Simulation summary

MGGAC run on moissanite-6H (silicon carbide), (0001) in-plane biaxial strain of +2.4% finished: theoretical direct gap E_g,dir = 3.881 eV; vs experiment: unstrained SiC (cubic, F-43m): smallest direct gap = 6.0 eV (300 K)
PET-OMat-S (machine-learned potential) run on Hf3ZrGe4Sb4 in I4mm, at 4 GPa finished: volume per atom = 20.3 Å³/atom
WC run on RbK2Br3 in P-3m1, #164 finished: theoretical direct gap E_g,dir = 4.230 eV
r²SCAN run on CuMn2InS4 in I-42m, #121 finished: largest atomic spin magnetic moment = 4.248 Bohr magnetons
PBEsol run on CdHgSeTe in R3m, #160, (0001) in-plane biaxial strain of +3% finished: frequency of the lowest Γ-point optical mode (negative values denote imaginary frequencies) = 20.37 cm^-1
r²SCAN run on LiTiRuP in F-43m, #216 finished: hole effective mass m_h* harmonically averaged over directions = 0.792 m₀
rMS-RPBEl run on WHfVO6 in P312, #149 (remark: not the ground state) finished: largest atomic spin magnetic moment = 2.275 Bohr magnetons
DD-r²SCANH+SOC run on PdS6F2 in C2/m finished: theoretical bandgap energy = 2.69 eV